Computed values

superlattice built from repeated rutile TiO2/SnO2 (001) bilayers, 2 and 1 cation planes in turn, stress-free; r2SCAN+rVV10 (remark: not checked against measurements; the rutile cell can't hold a distortion that may lower it); energy with respect to 0.667 rutile TiO2 + 0.333 rutile SnO2: 87.7 meV per formula unit